First-principles data

compound	symmetry	system	theory	remark	E_surf [J/m2]
Sr16Ge15SiO48	Fm-3m	(110) face	r²SCAN	may be polar	1.56
Ti8Al7CuN16	P-1	(031) face	r²SCAN	-	1.39